BaTlAs [P3m1], platinum replacing thallium (PtTl), site fraction 1/9 by DFT-LDA -> calculated largest spacing between adjacent energy levels near the Fermi level 0.609 eV, calculated E$_{gap}$ (HOMO-LUMO) 0.000 eV
KAgO$_2$ [Pmmm], neutral silver monovacancy (VAg), 32-atom simulation cell by HSEsol (remark: doubtful) -> calculated largest spacing between adjacent energy levels near the Fermi level 0.783 eV
TiNbCN [P$\bar{6}$m2] by BLYP -> electronic density of states near the Fermi level (within about 0.4 eV) 0.498 states/eV per atom
HfTaW$_2$Si$_2$ [Fmm2], titanium replacing tungsten (TiW), 8.33% Ti doping by vdW-DF2 -> electronic density of states near the Fermi level (within about 0.4 eV) 0.668 states/eV per atom
CaMnAsH [P4/nmm], neutral hydrogen monovacancy (VH), 32-atom supercell, referenced to the pure elements by MACE-MPA-0 (machine-learned potential) -> E$_f$ 0.8 eV
V5Al3 [I4/mmm] by DFT (PBEsol) -> lowest ω$_{opt}$(Γ) (< 0 if imaginary) 153.0 cm⁻¹
SrAs$_2$Se$_2$S$_2$ [P1] by AM05 -> atomic volume 28 A^3/atom
(1 1 0) Sr$_2$MgZn surface [P4/mmm], d$_{slab}$ = 8.2 Å by HSE06 hybrid DFT (remark: doubtful) -> electronic density of states near the Fermi level (within about 0.2 eV) 0.832 states/eV per atom
InS [Pnnm], Fe substituting for S, 1 in 16 by r2SCAN meta-GGA -> total spin moment per cell 2 μ_B, largest on-site spin moment 2.662 μ_B
Cd$_5$HgS$_4$Te$_2$ [P1], selenium replacing sulfur (SeS) (site 3 of 4), site fraction 1/16 by HSE06 hybrid DFT -> energy of substitution -0.1 eV
Mg$_5$Zn$_2$O$_7$ [Immm] by rigid-ion Morse (force field) -> bulk modulus B$_0$ 174 GPa
K$_2$CaHfSe$_4$ [P2/m], strontium replacing potassium (SrK) (site 2 of 2), site fraction 1/8 by MS2 (remark: doubtful: it includes the strain energy of another functional's geometry) -> energy of substitution -1.2 eV
cubic Laves phase Au$_2$Pb, bismuth replacing lead (BiPb), 12.5% Bi doping by DFT-LDA -> calculated E$_{gap}$ (HOMO-LUMO) 0.000 eV
In$_2$GaTe$_2$Se [C2], iodine replacing selenium (ISe), site fraction 1/5 by r2SCAN meta-GGA -> electronic density of states near the Fermi level (within about 0.4 eV) 0.358 states/eV per atom
Ag$_3$PSe$_4$ [P$\bar{4}$3n], neutral phosphorus monovacancy (VP), 32-atom supercell, referenced to the pure elements by r2SCAN meta-GGA (remark: doubtful: the cell's symmetry or starting geometry may have kept it from a lower structure) -> E$_f$ 3.1 eV
YSc$_2$N$_3$ [Cmcm] by RS-DDH -> calculated largest spacing between adjacent energy levels near the Fermi level 1.583 eV, calculated E$_{gap}$ (HOMO-LUMO) 1.583 eV
Hf3Zr2SSe9 [P3m1], neutral Zr-on-Hf antisite (site 1 of 3), 45-atom cell, from the pure elements by rev-vdW-DF2 (remark: doubtful: it includes the strain energy of another functional's geometry) -> E$_f$ 0.1 eV
SrCaSnPbTe4 [P2/m] by DFT (PBEsol) -> energy relative to the composition-weighted average of SrCaSn$_2$Te$_4$ and SrCaPb$_2$Te$_4$ in their P2/m forms -2.672 meV per atom
InGaAl2B2Sb6 [C2, monoclinic] by DFT (PBEsol) -> bulk modulus B$_0$ 61 GPa
(1 1 0) MoCo$_2$Al surface [P4/mmm], d$_{slab}$ = 5.7 Å by HSE06 hybrid DFT -> E$_{vac}$ − E$_F$ 4.6 eV
Fr$_8$Hg$_2$AsP$_3$ [Pm] by DFT (PBEsol) (remark: doubtful: it relaxed to a cell whose proportions differ from the given one's by over 8%) -> formation enthalpy -0.3 eV/atom
RuWO$_5$ [Amm2], selenium replacing oxygen (SeO) (next to 2 Ru and 1 W), site fraction 1/20 by optB88-vdW (remark: doubtful: the cells may differ in a second way, such as a distortion that only some of them made, so their differences needn't come from the stated change) -> electronic density of states near the Fermi level (within about 0.4 eV) 0.255 states/eV per atom
Cd$_4$ZnSe$_4$Te [Cm], neutral tellurium self-interstitial (Te$_\text{i}$), 30-atom supercell, referenced to the pure elements by HSE06 hybrid DFT (remark: doubtful: it includes the strain energy of another functional's geometry) -> E$_f$ 2.0 eV
Mg3V2O8 [Cmce], Sb substituting for Mg (site 2 of 2), 1 in 6 by r2SCAN+D3(BJ) -> total spin moment per cell 1 μ_B, largest on-site spin moment 0.420 μ_B
(0 0 1) BiGaO$_3$ surface [P2$_1$/c], d$_{slab}$ = 7.5 Å by HSE06 hybrid DFT -> average nearest-neighbor distance 1.926 Å, geometric slab thickness excluding atomic radii 6.298 Å, min. internuclear distance 1.824 Å
ScZr$_2$InN [P4/mmm], neutral oxygen interstitial defect (O$_\text{i}$), 30-atom simulation cell by vdW-DF-cx -> electronic density of states near the Fermi level (within about 0.4 eV) 0.604 states/eV per atom
BaIr$_2$RhGa$_4$ [R$\bar{3}$m] by vdW-DF-C09 -> electronic density of states near the Fermi level (within about 0.4 eV) 0.433 states/eV per atom
CsHF [C2/m], barium replacing cesium (BaCs), site fraction 1/8 by HSE06 hybrid DFT -> calculated largest spacing between adjacent energy levels near the Fermi level 5.766 eV, calculated E$_{gap}$ (HOMO-LUMO) 0.000 eV
Ge$_4$BiSb$_3$S$_4$Te$_6$ [Cm] by rev-vdW-DF2 -> formation enthalpy -0.2 eV/atom
Ti$_2$Mo$_2$C$_3$ [R$\bar{3}$m] by r2SCAN meta-GGA -> lattice constant a 3.018 Å, c 29.44 Å
(1 0 0) vanadium monoxide surface [P4/nmm], d$_{slab}$ = 12.6 Å by r2SCAN+D3(BJ) -> electronic density of states near the Fermi level (within about 0.2 eV) 0.439 states/eV per atom
(1 0 0) NaAgF$_2$ surface [C2/m], d$_{slab}$ = 5.4 Å by DFT (PBEsol) -> surface energy 0.2 J m-2